First-principles data

Within mBEEF, O5PbTi2 (space group Pmmn) (remark: doubtful) is found to have a conduction-band effective mass of 1.60 m₀.
Within HSE06, Bi3Cs3S3Se2Te (space group Cm) is found to have a conduction-band effective mass of 0.22 m₀.